Calculated properties

## Pb2CGe (P3m1)
SCAN results
mean density of states in a window of roughly ±0.2 eV centred on EF: 0.414 states/eV per atom

## ScCd2 (Fd-3m), on the lattice of ScAl2
LAK results
mean density of states in a window of roughly ±0.2 eV centred on EF: 0.867 states/eV per atom

## CdHgSSe (P3m1)
MACE-MPA-0 (machine-learned potential) results
single-crystal elastic constant C44: 11.58 GPa
Poisson's ratio (Voigt–Reuss–Hill average): 0.357
polycrystalline P-wave velocity: 3.169 km s⁻¹
shear sound speed (polycrystalline): 1.495 km s⁻¹
elastic Debye temperature θD: 163.7 K

## MgMn6Ga3As3 (P-6m2), +1.6% biaxial strain in the (0001) plane
PBE results
V/N: 15 Å^3/atom

## Hf3Al3C5 (P6_3/mmc), +1% biaxial strain in the (0001) plane, other dimensions held
r2SCAN results
mean density of states in a window of roughly ±0.4 eV centred on EF: 0.077 states/eV per atom

## CdZnSSe (P3m1)
LDA results
V/N: 23 Å^3/atom

## Sn2SiGeSe8, ultrathin sheet, +1.2% biaxial strain in its plane
HSE06 results
conduction band minimum below the vacuum level: 5.6 eV

## In2AlGaO6 (R3), +2.4% biaxial strain in the (0001) plane, other dimensions held
PBE+D3 results
theoretical band gap: 1.7 eV

## Sr2ZrGeO6 (Fm-3m)
HSE06@PBE results
theoretical direct band gap: 6.341 eV

## Zr2VWSe8, ultrathin sheet, +2.4% biaxial strain in its plane
PBE results
remark: not the ground state
mean density of states in a window of roughly ±0.2 eV centred on EF: 0.620 states/eV per atom
spin polarization near the Fermi level: 38.11 %
largest atomic spin magnetic moment: 1.655 μ_B

## Ag2Hg (P6/mmm)
r2SCAN results
mean density of states in a window of roughly ±0.2 eV centred on EF: 0.303 states/eV per atom
mean Fermi speed: 12.61 10⁵ m/s

## GeHf2O6 (C2), +2.4% biaxial strain in the (100) plane
HSE06@PBE results
theoretical direct band gap: 6.071 eV